Relaxed structures from a DFT study of one He atom in borosilicate glass with four B to 15 Si (modelled as Si30B8O72)

They can include metastable forms, forms that only their symmetry keeps from distorting, and reference structures, such as a clean host or a free molecule. Many lattices were held, and may come from another functional. Learned potentials proposed many of the starting structures, and made any amorphous part.

A cell of the film with one added He (8 B, 1 He, 72 O and 30 Si atoms), relaxed in r2SCAN+rVV10:
111
Lattice="11.3768 0.2237 0.1267 0.2234 11.6565 -0.1698 0.1243 -0.1699 11.7415" pbc="T T T"
O 6.673 11.666 -0.096
O 10.658 2.813 0.166
O 10.177 5.375 0.488
Si 6.506 5.713 0.484
Si 9.318 6.737 0.452
Si 11.3 4.228 0.646
O 5.577 2.433 0.669
O 10.622 10.873 0.847
O 3.476 4.092 0.88
O 7.832 6.444 1.018
Si 6.388 1.131 1.218
O 9.996 7.843 1.413
Si 4.841 3.593 1.56
O 7.861 1.577 1.703
O 5.846 4.852 1.688
O 0.418 3.812 2.055
Si 10.914 11.092 2.418
O 5.569 0.525 2.49
O 2.903 0.806 2.546
O 1.045 11.393 2.459
B 2.355 11.406 2.799
Si 9.807 8.382 2.924
O 4.487 2.883 2.97
Si 8.662 1.766 3.097
O 9.553 3.114 3.073
O 10.757 9.66 3.148
O 9.633 0.478 3.25
Si 4.326 1.272 3.194
O 8.264 8.846 3.171
Si 11.033 3.586 3.534
O 2.982 10.442 3.557
O 10.182 7.208 3.959
O 0.381 2.148 4.193
O 6.822 6.913 4.247
O 7.611 1.963 4.33
Si 7.37 8.432 4.448
O 6.856 4.257 4.46
O 10.975 4.814 4.566
O 6.16 9.47 4.689
O 4.317 1.041 4.791
B 2.719 10.008 4.829
B 7.061 3.02 5.015
Si 10.192 6.104 5.129
Si 7.135 5.664 5.235
O 1.444 9.796 5.241
B 3.329 1.629 5.526
O 8.717 5.629 5.59
O 2.141 0.969 5.693
Si 0.599 1.502 5.657
O 3.726 9.755 5.708
O 8.321 8.39 5.771
O 3.469 2.909 5.986
Si 5.284 9.676 6.046
O 11.071 0.411 6.061
O 6.704 2.87 6.33
Si 0.396 10.377 6.306
O 10.979 6.669 6.418
O 10.576 9.542 6.497
O 6.263 5.872 6.588
O 0.32 2.617 6.785
O 5.763 11.011 6.834
Si 9.076 9.192 6.943
O 3.701 6.608 7.048
O 5.571 8.404 7.021
O 8.351 10.609 7.137
O 9.094 2.832 7.349
B 3.843 3.159 7.271
He 1.822 8.181 7.341
Si 5.277 6.86 7.413
B 3.006 5.509 7.454
O 1.667 5.501 7.617
Si 7.52 2.611 7.689
O 3.734 4.395 7.784
O 0.996 10.551 7.794
Si 7.047 11.259 7.798
Si 11.503 6.141 7.856
O 4.295 2.119 8.041
Si 10.539 3.24 7.962
O 7.173 1.142 8.226
O 10.633 4.826 8.263
O 9.021 8.326 8.31
O 7.084 3.648 8.86
O 2.302 0.733 8.992
O 5.45 6.638 9.009
O 11.31 7.294 8.981
Si 1.896 10.93 9.067
O 6.763 10.551 9.221
O 10.766 2.416 9.326
O 3.107 9.89 9.274
Si 3.627 1.557 9.402
Si 10.013 8.084 9.572
O 4.699 0.632 10.148
B 7.519 3.663 10.156
B 3.854 9.214 10.191
O 10.373 9.507 10.243
O 3.165 2.759 10.339
O 3.555 5.355 10.421
Si 4.568 6.61 10.375
O 3.595 7.899 10.39
O 1.001 10.926 10.418
Si 5.831 11.041 10.438
O 8.47 2.781 10.596
O 9.711 0.475 10.749
Si 9.916 2.074 10.661
O 9.324 7.139 10.686
O 4.88 9.809 10.88
O 6.983 4.572 10.993
Si 10.848 10.855 10.993
Si 2.905 4.093 11.177
O 1.316 4.284 11.369
O 5.554 6.61 11.656

A cell of the film with one added He (8 B, 1 He, 72 O and 30 Si atoms), relaxed in r2SCAN+rVV10:
111
Lattice="11.3768 0.2237 0.1267 0.2234 11.6565 -0.1698 0.1243 -0.1699 11.7415" pbc="T T T"
O 10.675 2.823 0.14
He 1.178 8.012 0.197
Si 6.513 5.705 0.444
Si 9.319 6.743 0.411
O 10.176 5.381 0.468
O 5.587 2.437 0.621
Si 11.307 4.241 0.626
O 3.488 4.095 0.824
O 10.654 10.88 0.807
O 7.831 6.452 0.973
Si 6.399 1.136 1.17
O 9.98 7.86 1.368
Si 4.847 3.593 1.513
O 7.871 1.579 1.657
O 5.855 4.848 1.65
O 0.425 3.823 2.035
O 5.579 0.527 2.439
Si 10.921 11.091 2.384
O 1.05 11.391 2.445
O 2.911 0.794 2.507
B 2.364 11.397 2.766
O 4.484 2.88 2.918
Si 9.795 8.387 2.882
O 9.561 3.11 3.031
Si 4.335 1.269 3.146
Si 8.666 1.765 3.055
O 8.256 8.863 3.134
O 10.755 9.657 3.109
O 9.634 0.474 3.211
Si 11.034 3.586 3.509
O 2.994 10.431 3.52
O 10.156 7.198 3.906
O 0.38 2.147 4.169
O 6.812 6.924 4.197
O 7.612 1.972 4.284
O 6.838 4.262 4.411
Si 7.361 8.441 4.407
O 10.954 4.809 4.544
O 4.335 1.043 4.745
O 6.154 9.48 4.65
B 2.724 9.992 4.788
B 7.065 3.03 4.97
Si 10.165 6.106 5.088
Si 7.11 5.672 5.187
O 1.447 9.757 5.187
B 3.347 1.63 5.481
O 2.162 0.967 5.648
Si 0.618 1.495 5.628
O 8.69 5.633 5.554
O 8.31 8.391 5.732
O 3.724 9.761 5.679
O 3.484 2.912 5.936
O 11.105 0.396 6.041
Si 5.284 9.691 6.011
O 6.73 2.888 6.291
Si 0.412 10.345 6.261
O 10.951 6.687 6.37
O 10.567 9.542 6.444
O 6.221 5.886 6.528
O 0.347 2.61 6.758
O 5.761 11.034 6.787
Si 9.07 9.196 6.9
O 3.673 6.673 7.036
O 5.581 8.426 6.992
O 8.347 10.614 7.093
B 3.842 3.185 7.22
O 9.123 2.817 7.312
B 2.996 5.546 7.397
Si 5.263 6.885 7.374
O 1.657 5.514 7.539
Si 7.546 2.617 7.648
O 3.739 4.435 7.703
O 1.032 10.475 7.746
Si 11.496 6.158 7.799
Si 7.047 11.271 7.753
Si 10.561 3.245 7.926
O 4.285 2.157 8.012
O 7.177 1.152 8.183
O 10.638 4.836 8.21
O 9.022 8.337 8.273
O 7.12 3.658 8.819
O 2.309 0.71 8.921
O 11.321 7.313 8.924
O 5.457 6.639 8.964
Si 1.923 10.897 9.011
O 3.151 9.879 9.219
O 6.753 10.562 9.173
O 10.794 2.441 9.3
Si 3.611 1.561 9.354
Si 10.021 8.091 9.529
O 4.691 0.646 10.107
B 7.546 3.662 10.118
B 3.88 9.211 10.156
O 10.379 9.509 10.21
O 3.115 2.749 10.296
Si 4.572 6.601 10.329
O 3.555 5.347 10.36
O 3.615 7.899 10.362
O 1.032 10.896 10.365
Si 5.829 11.056 10.394
Si 9.943 2.082 10.629
O 8.49 2.772 10.56
O 9.342 7.132 10.639
O 9.754 0.481 10.706
O 4.89 9.819 10.855
O 7.003 4.563 10.959
Si 10.877 10.852 10.952
Si 2.9 4.095 11.13
O 1.317 4.311 11.349
O 5.555 6.591 11.611
O 6.809 11.509 11.591

A cell of the film with one added He (8 B, 1 He, 72 O and 30 Si atoms), relaxed in r2SCAN+rVV10:
111
Lattice="11.7856 0.0793 0.0335 0.0795 11.3864 0.1625 0.0335 0.163 11.7142" pbc="T T T"
Si 0.347 0.474 0.076
Si 5.608 4.139 0.246
O 5.375 9.321 0.154
O 5.994 0.415 0.536
O 9.241 3.185 0.574
O 7.628 7.175 0.804
Si 8.574 8.45 1.162
Si 6.129 10.267 1.205
O 7.665 9.782 1.265
O 0.609 0.7 1.652
B 9.73 3.345 1.834
O 5.791 3.774 1.816
O 1.48 5.776 2.155
O 10.486 2.364 2.385
O 11.745 7.65 2.373
O 1.221 3.18 2.497
O 9.49 4.514 2.503
O 9.222 8.268 2.625
O 5.373 10.128 2.628
Si 0.224 1.904 2.655
B 1.154 6.996 2.686
O 3.584 4.352 2.973
Si 1.989 4.508 3.026
Si 5.084 3.829 3.261
Si 10.493 7.684 3.395
O 1.964 7.591 3.595
B 10.071 4.886 3.696
He 8.403 0.441 3.978
O 5.007 2.38 3.993
O 10.198 6.205 3.959
O 0.336 1.263 4.129
Si 5.217 9.55 4.116
O 2.946 0.805 4.184
O 5.911 4.784 4.271
O 6.16 8.247 4.313
O 1.359 10.13 4.325
O 10.54 3.963 4.588
O 1.593 4.837 4.563
O 3.731 9.128 4.557
Si 1.483 0.264 4.654
O 10.89 8.547 4.718
Si 2.165 8.766 4.68
Si 3.921 1.791 5.038
O 5.684 10.675 5.192
O 8.461 8.917 5.354
Si 7.171 7.981 5.545
O 7.502 6.399 5.577
O 3.068 2.982 5.705
Si 6.589 5.061 5.716
Si 2.007 4.161 5.976
Si 9.939 8.838 5.995
O 7.64 3.905 6.118
O 1.76 8.221 6.149
O 1.459 0.383 6.244
Si 10.86 4.045 6.186
O 4.57 0.972 6.283
B 5.014 11.049 6.331
O 0.601 3.558 6.545
O 10.714 5.591 6.623
O 5.416 5.262 6.82
O 10.398 10.169 6.768
O 9.755 3.119 6.934
O 2.752 5.245 6.915
B 8.387 3.226 7.045
O 6.574 8.373 6.991
O 9.889 7.707 7.145
O 4.65 10.152 7.299
B 9.889 6.37 7.356
O 4.139 7.509 7.403
Si 4.101 5.878 7.549
B 1.5 8.432 7.478
Si 5.206 8.69 7.753
Si 1.274 11.287 7.895
O 1.372 9.68 8.005
O 7.751 2.602 8.077
O 8.773 0.184 8.156
O 11.485 0.408 8.257
O 1.324 7.377 8.333
Si 10.274 10.812 8.256
O 9.114 5.833 8.366
O 2.33 0.556 8.65
Si 8.052 1.331 9.034
O 4.143 5.56 9.132
O 5.509 8.749 9.332
O 10.352 9.716 9.441
O 6.653 0.838 9.662
Si 9.826 5.521 9.793
O 11.239 6.274 9.751
Si 0.813 7.026 9.842
O 10.153 3.951 9.928
Si 3.026 11.541 10.244
O 8.999 1.645 10.299
O 3.38 9.959 10.293
O 4.209 1.079 10.396
O 1.933 6.072 10.534
Si 3.554 5.982 10.586
Si 4.569 8.918 10.64
O 0.458 8.349 10.726
Si 5.71 1.373 10.87
Si 10.956 9.415 10.918
Si 9.976 2.729 10.956
O 8.93 6.068 10.996
O 4.016 7.466 11.032
O 5.903 2.953 11.107
O 1.842 0.485 11.183
O 11.397 2.033 11.267
O 6.729 5.402 11.53
O 4.151 4.898 11.639
B 7.775 6.254 11.691
O 11.391 10.776 11.672
O 9.77 8.753 11.775

A cell of the film with one added He (8 B, 1 He, 72 O and 30 Si atoms), relaxed in r2SCAN+rVV10:
111
Lattice="11.7856 0.0793 0.0335 0.0795 11.3864 0.1625 0.0335 0.163 11.7142" pbc="T T T"
Si 0.347 0.474 0.075
Si 5.606 4.138 0.246
O 5.376 9.321 0.154
O 5.996 0.415 0.536
O 9.243 3.188 0.576
O 7.626 7.175 0.802
Si 8.573 8.448 1.161
Si 6.131 10.267 1.205
O 7.667 9.781 1.265
O 0.611 0.701 1.65
B 9.732 3.347 1.836
O 5.791 3.775 1.816
O 1.478 5.776 2.154
O 10.49 2.368 2.385
O 11.743 7.65 2.372
O 1.227 3.179 2.496
O 9.489 4.515 2.505
O 9.22 8.264 2.624
O 5.375 10.128 2.628
Si 0.228 1.905 2.654
B 1.153 6.996 2.684
O 3.586 4.358 2.974
Si 1.991 4.509 3.026
Si 5.085 3.83 3.261
Si 10.492 7.684 3.396
O 1.964 7.592 3.592
B 10.071 4.886 3.698
O 5.006 2.381 3.991
O 10.2 6.205 3.962
O 0.338 1.264 4.127
Si 5.216 9.549 4.116
O 2.948 0.803 4.184
O 5.914 4.783 4.273
O 6.16 8.247 4.313
O 1.359 10.129 4.325
O 10.538 3.962 4.591
O 1.593 4.837 4.563
O 3.731 9.128 4.556
Si 1.484 0.264 4.653
O 10.888 8.548 4.717
Si 2.165 8.765 4.678
Si 3.922 1.791 5.037
O 5.685 10.675 5.191
O 8.461 8.919 5.353
Si 7.171 7.982 5.545
O 7.503 6.4 5.578
O 3.068 2.982 5.704
Si 6.59 5.062 5.717
Si 2.007 4.161 5.976
Si 9.938 8.839 5.995
O 7.64 3.907 6.12
O 1.759 8.216 6.146
O 1.459 0.383 6.243
Si 10.861 4.046 6.187
O 4.573 0.974 6.281
B 5.015 11.05 6.331
O 0.601 3.558 6.545
O 10.716 5.592 6.625
O 5.416 5.263 6.821
O 10.396 10.171 6.768
O 9.756 3.122 6.937
O 2.753 5.245 6.914
B 8.387 3.228 7.048
O 6.575 8.374 6.991
O 9.889 7.708 7.145
O 4.651 10.154 7.299
B 9.891 6.371 7.356
O 4.139 7.51 7.403
Si 4.101 5.879 7.549
B 1.498 8.428 7.474
Si 5.206 8.691 7.753
Si 1.274 11.284 7.893
O 1.369 9.677 8
O 7.752 2.606 8.082
O 8.774 0.189 8.156
O 11.487 0.407 8.257
O 1.322 7.374 8.332
Si 10.274 10.814 8.256
O 9.115 5.833 8.366
O 2.334 0.547 8.647
Si 8.052 1.333 9.036
O 4.14 5.562 9.132
O 5.509 8.748 9.332
O 10.349 9.718 9.441
He 1.772 3.329 9.462
O 6.653 0.837 9.662
Si 9.827 5.521 9.794
O 11.24 6.274 9.754
Si 0.813 7.029 9.842
O 10.155 3.951 9.928
Si 3.026 11.537 10.244
O 8.997 1.646 10.303
O 3.378 9.954 10.296
O 4.209 1.075 10.396
O 1.934 6.08 10.538
Si 3.554 5.983 10.588
Si 4.57 8.917 10.642
O 0.457 8.353 10.723
Si 5.709 1.371 10.87
Si 10.954 9.417 10.918
Si 9.976 2.73 10.957
O 8.928 6.067 10.995
O 4.022 7.463 11.037
O 5.902 2.952 11.107
O 1.84 0.483 11.179
O 11.397 2.034 11.267
O 6.727 5.401 11.528
O 4.149 4.895 11.638
B 7.773 6.253 11.69
O 11.388 10.777 11.672
O 9.769 8.751 11.775

A cell of the film with one added He (8 B, 1 He, 72 O and 30 Si atoms), relaxed in r2SCAN+rVV10:
111
Lattice="11.7856 0.0793 0.0335 0.0795 11.3864 0.1625 0.0335 0.163 11.7142" pbc="T T T"
Si 0.347 0.478 0.072
Si 5.608 4.142 0.247
O 5.372 9.321 0.155
O 5.992 0.416 0.535
O 9.241 3.19 0.577
O 7.627 7.179 0.803
Si 8.574 8.452 1.16
Si 6.13 10.268 1.203
O 7.667 9.785 1.26
He 2.536 9.563 1.523
O 0.613 0.703 1.647
B 9.732 3.349 1.836
O 5.792 3.777 1.817
O 1.477 5.776 2.155
O 10.491 2.369 2.384
O 11.746 7.654 2.374
O 1.229 3.179 2.497
O 9.49 4.517 2.506
O 9.221 8.269 2.624
O 5.379 10.127 2.628
Si 0.229 1.905 2.652
B 1.152 6.995 2.69
O 3.587 4.36 2.974
Si 1.991 4.509 3.026
Si 5.085 3.832 3.262
Si 10.493 7.687 3.396
O 1.959 7.583 3.606
B 10.072 4.889 3.698
O 5.005 2.382 3.991
O 10.199 6.208 3.961
O 0.337 1.262 4.125
Si 5.217 9.548 4.114
O 2.947 0.803 4.181
O 5.914 4.784 4.274
O 6.16 8.245 4.314
O 1.359 10.128 4.322
O 10.539 3.965 4.591
O 1.592 4.836 4.563
O 3.731 9.126 4.551
Si 1.483 0.262 4.65
O 10.888 8.551 4.718
Si 2.164 8.764 4.681
Si 3.92 1.79 5.036
O 5.684 10.673 5.19
O 8.46 8.919 5.354
Si 7.171 7.982 5.546
O 7.504 6.401 5.58
O 3.067 2.98 5.704
Si 6.591 5.062 5.718
Si 2.007 4.16 5.976
Si 9.938 8.84 5.996
O 7.641 3.906 6.12
O 1.457 0.38 6.24
Si 10.861 4.047 6.188
O 1.762 8.225 6.152
O 4.571 0.972 6.279
B 5.014 11.049 6.329
O 0.601 3.558 6.547
O 10.716 5.593 6.626
O 5.417 5.262 6.822
O 10.396 10.172 6.769
O 9.756 3.122 6.937
O 2.754 5.244 6.914
B 8.388 3.228 7.048
O 6.575 8.375 6.992
O 9.89 7.709 7.145
O 4.649 10.153 7.297
B 9.89 6.372 7.356
O 4.139 7.51 7.403
Si 4.102 5.878 7.549
B 1.501 8.434 7.481
Si 5.206 8.691 7.753
Si 1.274 11.288 7.893
O 1.372 9.682 8.009
O 7.752 2.605 8.08
O 8.775 0.187 8.159
O 11.487 0.41 8.256
O 1.325 7.378 8.335
Si 10.275 10.814 8.257
O 9.113 5.836 8.365
O 2.334 0.559 8.643
Si 8.052 1.333 9.036
O 4.143 5.562 9.133
O 5.508 8.75 9.332
O 10.354 9.718 9.441
O 6.653 0.839 9.662
Si 9.825 5.524 9.793
O 11.239 6.275 9.752
Si 0.813 7.027 9.843
O 10.149 3.953 9.928
Si 2.947 0.161 10.077
O 8.995 1.647 10.304
O 3.38 9.965 10.291
O 4.209 1.085 10.393
O 1.932 6.07 10.534
Si 3.553 5.984 10.586
Si 4.566 8.921 10.64
O 0.459 8.35 10.726
Si 5.71 1.375 10.87
Si 10.959 9.417 10.918
Si 9.973 2.733 10.958
O 8.929 6.072 10.995
O 4.01 7.47 11.031
O 5.904 2.956 11.108
O 1.839 0.496 11.171
O 11.394 2.037 11.267
O 6.729 5.404 11.53
O 4.151 4.901 11.64
B 7.774 6.258 11.691
O 11.393 10.778 11.67
O 9.772 8.754 11.776

A cell of the film with one added He (8 B, 1 He, 72 O and 30 Si atoms), relaxed in r2SCAN+rVV10:
111
Lattice="11.7856 0.0793 0.0335 0.0795 11.3864 0.1625 0.0335 0.163 11.7142" pbc="T T T"
Si 0.342 0.471 0.071
Si 5.606 4.136 0.239
O 5.368 9.319 0.152
O 5.998 0.411 0.532
O 9.241 3.189 0.573
O 7.622 7.17 0.797
Si 8.57 8.442 1.157
Si 6.128 10.263 1.201
O 7.663 9.774 1.263
O 0.614 0.702 1.644
B 9.734 3.353 1.83
O 5.79 3.775 1.81
O 1.476 5.778 2.149
O 10.501 2.378 2.376
O 11.743 7.653 2.366
O 1.241 3.178 2.487
O 9.487 4.518 2.502
Si 0.236 1.909 2.646
O 9.217 8.256 2.62
O 5.372 10.126 2.625
B 1.152 6.999 2.68
O 3.592 4.372 2.974
Si 1.995 4.513 3.02
Si 5.088 3.834 3.257
Si 10.492 7.682 3.391
O 1.962 7.594 3.589
B 10.072 4.886 3.695
He 9.534 11.214 3.758
O 5.003 2.385 3.986
O 10.208 6.203 3.961
O 0.342 1.27 4.12
Si 5.215 9.549 4.113
O 2.949 0.802 4.184
O 5.923 4.784 4.266
O 6.159 8.246 4.31
O 1.36 10.132 4.32
Si 1.484 0.266 4.649
O 10.535 3.959 4.588
O 1.59 4.835 4.557
O 3.731 9.127 4.556
O 10.886 8.547 4.713
Si 2.164 8.766 4.675
Si 3.923 1.793 5.035
O 5.686 10.676 5.186
O 8.458 8.926 5.353
Si 7.172 7.984 5.542
O 7.506 6.403 5.574
O 3.068 2.983 5.701
Si 6.593 5.064 5.712
Si 2.007 4.161 5.971
Si 9.937 8.841 5.992
O 7.642 3.909 6.12
O 1.756 8.219 6.143
O 1.453 0.388 6.239
Si 10.861 4.044 6.184
O 4.577 0.976 6.278
B 5.018 11.052 6.326
O 0.602 3.557 6.541
O 10.717 5.59 6.622
O 5.415 5.266 6.811
O 10.395 10.173 6.765
O 9.756 3.12 6.935
O 2.752 5.248 6.907
B 8.388 3.227 7.046
O 6.575 8.374 6.989
O 9.891 7.707 7.138
O 4.653 10.155 7.295
B 9.891 6.37 7.351
O 4.138 7.513 7.398
Si 4.101 5.881 7.541
B 1.498 8.432 7.471
Si 5.207 8.692 7.749
Si 1.274 11.288 7.89
O 1.374 9.681 7.997
O 7.751 2.603 8.077
O 8.774 0.186 8.156
O 11.487 0.407 8.257
O 1.319 7.378 8.328
Si 10.274 10.812 8.255
O 9.114 5.834 8.36
O 2.334 0.555 8.642
Si 8.049 1.331 9.033
O 4.142 5.561 9.124
O 5.511 8.748 9.329
O 10.352 9.715 9.438
O 6.649 0.834 9.656
O 11.239 6.271 9.748
Si 9.825 5.52 9.788
Si 0.811 7.026 9.837
O 10.149 3.949 9.923
Si 3.024 11.537 10.238
O 8.99 1.646 10.302
O 3.378 9.955 10.284
O 4.206 1.073 10.398
O 1.932 6.071 10.527
Si 3.553 5.981 10.579
Si 4.568 8.916 10.636
O 0.455 8.348 10.722
Si 5.708 1.368 10.867
Si 10.953 9.413 10.917
Si 9.971 2.729 10.954
O 8.929 6.068 10.991
O 4.015 7.463 11.026
O 5.9 2.949 11.104
O 1.833 0.477 11.17
O 11.391 2.03 11.263
O 6.727 5.397 11.518
O 4.149 4.895 11.631
B 7.772 6.25 11.683
O 11.384 10.772 11.674
O 9.766 8.748 11.771

A cell of the film with one added He (8 B, 1 He, 72 O and 30 Si atoms), relaxed in r2SCAN+rVV10:
111
Lattice="11.7856 0.0793 0.0335 0.0795 11.3864 0.1625 0.0335 0.163 11.7142" pbc="T T T"
Si 0.347 0.497 0.076
Si 5.612 4.16 0.225
O 5.99 0.433 0.514
O 9.214 3.189 0.571
O 7.633 7.195 0.795
Si 8.574 8.472 1.154
O 7.664 9.803 1.245
Si 6.126 10.283 1.178
O 0.607 0.72 1.652
B 9.709 3.358 1.827
O 5.782 3.797 1.796
O 1.458 5.797 2.138
O 10.484 2.389 2.373
O 11.726 7.672 2.365
O 1.223 3.199 2.492
O 9.457 4.523 2.497
O 9.209 8.298 2.625
O 5.362 10.142 2.597
Si 0.22 1.927 2.65
B 1.135 7.016 2.672
O 3.578 4.397 2.959
Si 1.98 4.536 3.013
Si 5.075 3.86 3.241
Si 10.477 7.702 3.391
O 1.948 7.608 3.58
B 10.048 4.9 3.683
O 10.176 6.22 3.94
O 4.988 2.411 3.969
O 0.325 1.287 4.124
Si 5.204 9.57 4.087
O 2.935 0.823 4.163
O 5.913 4.807 4.251
O 6.157 8.275 4.29
O 1.347 10.149 4.305
O 1.578 4.867 4.548
O 3.721 9.141 4.526
Si 1.473 0.282 4.639
O 10.523 3.98 4.575
O 10.879 8.55 4.722
Si 2.154 8.785 4.66
Si 3.905 1.817 5.013
O 5.662 10.704 5.157
O 8.453 8.944 5.351
Si 7.158 8.012 5.531
O 7.487 6.429 5.571
O 3.046 3.004 5.679
Si 6.581 5.085 5.699
Si 1.99 4.184 5.959
Si 9.928 8.849 5.997
O 7.634 3.932 6.105
O 1.749 8.247 6.132
O 1.459 0.394 6.229
Si 10.843 4.066 6.172
O 4.56 1.002 6.256
B 4.988 11.076 6.294
O 0.584 3.585 6.531
O 10.683 5.611 6.607
O 5.401 5.276 6.797
O 10.402 10.177 6.768
O 9.744 3.134 6.921
O 2.739 5.26 6.903
B 8.376 3.243 7.029
O 6.548 8.413 6.969
O 9.859 7.722 7.15
O 4.603 10.174 7.249
B 9.865 6.384 7.355
O 4.12 7.526 7.366
Si 4.09 5.897 7.526
B 1.495 8.452 7.463
Si 5.169 8.721 7.717
Si 1.276 11.305 7.883
O 1.378 9.698 7.998
O 8.778 0.199 8.147
O 7.738 2.611 8.055
O 11.489 0.428 8.245
O 1.314 7.394 8.314
Si 10.28 10.829 8.252
O 9.102 5.839 8.37
O 2.329 0.58 8.638
Si 8.044 1.345 9.016
O 4.144 5.588 9.11
O 5.456 8.793 9.295
O 10.365 9.74 9.442
He 8.039 8.263 9.518
O 6.646 0.848 9.641
O 11.239 6.28 9.731
Si 9.827 5.53 9.792
Si 0.811 7.036 9.824
O 10.15 3.959 9.928
Si 2.938 0.194 10.077
O 8.983 1.661 10.287
O 3.353 9.995 10.313
O 4.207 1.113 10.376
O 1.932 6.079 10.51
Si 3.553 6.003 10.565
Si 4.546 8.948 10.623
O 0.459 8.352 10.717
Si 5.71 1.394 10.85
Si 10.968 9.429 10.917
Si 9.957 2.739 10.954
O 8.948 6.077 11.008
O 4.002 7.491 11.012
O 5.913 2.974 11.088
O 1.841 0.55 11.175
O 11.374 2.042 11.271
O 6.737 5.421 11.515
O 4.157 4.92 11.614
B 7.785 6.271 11.687
O 11.417 10.783 11.671
O 9.779 8.774 11.777
O 5.417 9.498 11.835

A cell of the film with one added He (8 B, 1 He, 72 O and 30 Si atoms), relaxed in r2SCAN+rVV10:
111
Lattice="11.7856 0.0793 0.0335 0.0795 11.3864 0.1625 0.0335 0.163 11.7142" pbc="T T T"
Si 0.321 0.451 0.097
O 5.352 9.306 0.184
Si 5.588 4.117 0.269
O 5.994 0.395 0.559
O 9.226 3.175 0.603
O 7.605 7.149 0.831
Si 8.554 8.42 1.19
Si 6.116 10.248 1.232
O 7.649 9.753 1.297
O 0.604 0.691 1.667
O 5.773 3.755 1.839
B 9.72 3.336 1.861
O 1.464 5.765 2.18
O 10.484 2.357 2.405
O 11.736 7.647 2.398
O 1.222 3.167 2.517
O 9.479 4.502 2.534
Si 0.222 1.893 2.672
B 1.143 6.987 2.71
O 9.204 8.234 2.652
O 5.359 10.118 2.656
O 3.576 4.354 3.005
Si 1.979 4.499 3.051
Si 5.073 3.818 3.287
Si 10.485 7.668 3.421
O 1.956 7.579 3.619
B 10.066 4.869 3.725
O 4.991 2.37 4.02
O 10.211 6.186 3.987
O 0.328 1.25 4.145
Si 5.204 9.539 4.143
O 2.937 0.787 4.215
O 5.909 4.769 4.293
O 6.149 8.236 4.336
O 1.347 10.115 4.351
O 10.523 3.942 4.62
O 1.575 4.821 4.587
O 3.721 9.115 4.588
Si 1.47 0.25 4.678
O 10.872 8.538 4.742
Si 2.154 8.751 4.706
He 8.464 0.835 4.99
Si 3.909 1.778 5.067
O 5.675 10.662 5.219
O 8.446 8.913 5.383
O 7.497 6.39 5.597
Si 7.16 7.971 5.569
O 3.053 2.968 5.733
Si 6.582 5.052 5.738
Si 1.993 4.148 6.001
Si 9.925 8.827 6.022
O 7.631 3.897 6.146
Si 10.847 4.031 6.216
O 1.744 8.202 6.172
O 1.433 0.373 6.268
O 4.563 0.962 6.31
B 5.006 11.038 6.359
O 0.588 3.546 6.576
O 10.7 5.577 6.651
O 5.405 5.258 6.838
O 10.387 10.155 6.799
O 2.741 5.236 6.934
O 9.743 3.106 6.967
O 6.56 8.355 7.015
B 8.374 3.212 7.072
O 9.874 7.693 7.168
O 4.644 10.142 7.328
B 9.875 6.357 7.382
O 4.123 7.5 7.438
B 1.484 8.415 7.5
Si 4.09 5.867 7.571
Si 5.196 8.678 7.781
Si 1.262 11.271 7.919
O 1.364 9.665 8.025
O 7.733 2.584 8.098
O 11.476 0.388 8.294
Si 10.262 10.796 8.289
O 8.842 11.557 8.349
O 9.1 5.822 8.393
O 1.299 7.362 8.356
O 2.329 0.537 8.666
Si 8.029 1.315 9.059
O 4.13 5.539 9.153
O 5.506 8.735 9.36
O 10.334 9.699 9.472
O 6.627 0.819 9.678
Si 9.81 5.504 9.82
O 11.225 6.254 9.784
Si 0.796 7.012 9.868
O 10.132 3.932 9.952
O 8.963 1.635 10.332
O 3.366 9.932 10.309
Si 3.009 11.514 10.265
O 4.187 1.05 10.441
Si 3.541 5.963 10.607
O 1.921 6.061 10.555
Si 4.559 8.899 10.664
O 0.441 8.335 10.753
Si 5.693 1.349 10.896
Si 9.951 2.713 10.983
O 8.912 6.049 11.022
Si 10.934 9.394 10.95
O 5.882 2.931 11.131
O 4.012 7.444 11.053
O 1.805 0.445 11.186
O 11.369 2.009 11.287
O 6.711 5.377 11.548
O 4.132 4.877 11.661
B 7.755 6.23 11.715
O 11.355 10.753 11.714
O 9.749 8.721 11.802
